DFT results

PBEsol run on SnSe, isolated sheet finished: conduction band minimum below the vacuum level = 3.49 eV
RPBE run on MoPdGe (P-62m, no. 189), (10-10)-plane biaxial strain: +3% finished: computed band gap = 0.00 eV
SevenNet-0 (machine-learned potential) run on ordered Ga0.25In0.75As (Pmm2, no. 25) finished: volume per atom = 28.1 Å³/atom
PBEsol run on HfCrC2 (P4/mmm, no. 123) (remark: not the ground state) finished: magnetic moment = 0.38 μB per atom
PBE run on Pb3Cd3Sb2WO14 (P321) finished: effective mass of electrons = 1.36 m0
r²SCAN run on CuAl3 (P4/mmm, no. 123) finished: density of states within about 0.2 eV of the Fermi energy = 0.279 states/eV per atom, energy relative to the Cmmm phase = -54.29 meV atom⁻¹
GFN1-xTB (tight binding) run on ZrWS2Se2 (Pm, no. 6) (remark: doubtful: it relaxed to a cell whose proportions differ from the given one's by over 8%) finished: Hill shear modulus = 21.40 GPa, modulus of elasticity (Hill average) = 56.48 GPa
LDA run on Re2MoO9 (P4/mmm, no. 123), (110)-plane biaxial strain: +1.5% finished: strain perpendicular to the (110) plane = -1.207 %